We ran HSE06 on C on O's site next to S on O's site in beta-Ga2O3 (C2/m) (charge +1, spin 1/2, on the O site with 3 Ga at a mean 1.91 Å and the O site with 3 Ga at a mean 1.91 Å, about C1 symmetry, nucleus: Ga with 5 O at 1.92 to 2.02 Å, 2.64 Å from the atom with the most spin) (remark: this charge is never the stable one) and found that its ⁶⁹Ga quadrupole coupling constant is 32.8 MHz, its asymmetry of the EFG tensor is 0.28, its spin-up minus spin-down electron count in the atom's Voronoi cell is 0.028 electrons, its atomic s spin population ρ_s (PAW sphere) is 0.002 electrons, its net p-electron spin within the atom's projector augmented-wave sphere is 0.007 electrons and its d-orbital spin population in the atom's PAW sphere is 0.005 electrons.
We ran optB88-vdW//rev-vdW-DF2 on SiHCl3* → SiHCl2* + Cl* on F-precovered, Si-terminated NbSi2(10-12) (16.3 F/nm²) (1.53 nm² cell) (remark: the same calculation in rev-vdW-DF2 missed its lab check on clean surfaces' barriers; the surface itself rearranges; the layer rearranges into a higher form than its reference, and a lower one may exist; an adsorbed state may be short-lived; the layer has a lower arrangement that the search missed; the barrier may be too high, as the path starts above the reactants' lowest state; may include a further rebuilding of the surface) and found that its reverse activation barrier from the separately adsorbed products is 2.94 eV.